compound	symmetry	case	functional	calculated band gap [eV]
ScZrZn$_{2}$(010) surface	Cmcm	film thickness 14.0 Å	HSE06	0.00